Simulation summary

polar o-phase (Pca21) HfO2 (111) film with 6 layers of metal ions and vacuum on both sides, polar axis c, 1 OH⁻ on the positive face and 1 H⁺ on the negative face, with 2 Al for Hf and 1 O vacancy per 45 Å² cell, dopants in the outermost cation layer at the positive face by r2SCAN+rVV10 (remark: this method missed its lab check; includes a lasting rearrangement of the host; the doped film is only metastable with the dopants in the middle) → E(Al in the given layer) − E(Al at the film center) -0.990 eV per Al